SnSi6C7 (R3m, No. 160), under uniaxial strain of -0.75% in the [0001] direction | PBEsol+D3 | electron effective mass: 0.40 mₑ
Ti2N2O (Cmc21, No. 36), under uniaxial strain of -3% in the [001] direction, other dimensions fixed | DFT (PBE) (remark: doubtful) | electron effective mass: 0.96 mₑ
Ga2AlInAs3Sb (Pmm2, No. 25), -1.5% (010) biaxial strain | MACE-MPA-0 (machine-learned potential) | energy difference ΔE with respect to the unstrained lattice: 3.858 meV atom⁻¹ | average in-plane normal stress (+ tensile, − compressive): -1.568 GPa
MgP2W2O10 (P1) | PET-OMat-S (machine-learned potential) | mean atomic volume: 13.1 A^3/atom
ScInN2 (P4/mmm), +2% uniaxial strain along [001] | DFT (PBE) | energy difference ΔE with respect to the unstrained lattice: 3.076 meV atom⁻¹ | uniaxial stress (+ tensile, − compressive): 3.744 GPa
Nb3AlC2 (P63/mmc), -2% biaxial strain in the (0001) plane | DFT (PBEsol) | DOS within ~0.4 eV of EF: 0.236 states/eV per atom | energy difference ΔE with respect to the unstrained lattice: 14.86 meV atom⁻¹ | average in-plane normal stress (+ tensile, − compressive): -9.213 GPa
MnRuO3 (R3c, No. 161), -2% (0001) biaxial strain | DFT (PBE) | mean atomic volume: 10.2 A^3/atom
YTiFe4 (F-43m, No. 216) | DFT (PBEsol) (remark: doubtful) | total magnetic moment per atom: 0.96 Bohr magnetons per atom